At the r²SCAN ΔSCF level, a Zn atom (with a share of the trapped electrons; neighbours O at 1.96, 2.03 and 2.05 Å; nearest metal In at 2.67 Å; 1.94 Å from the defect) at an O vacancy holding one H (charge -1; as H on metal; the missing O was bonded to 1 In, 1 Ga and 1 Zn; nearest metals In at 1.8 Å, Zn at 1.9 Å, Ga at 2.1 Å, In at 2.7 Å and In at 3.5 Å) in non-crystalline InGaZnO4 (remark: not checked against measurements; a learned potential made the glass; it may ionize in a larger cell; metals trap two of the electrons, and in HSE06 such forms are almost never as stable as charge +1; without the cell's charged background, about 0.2 eV higher per unit of positive charge) shows a core-level Zn 2p binding-energy shift (relative to its element's mean in the defect-free film) of -0.28 eV.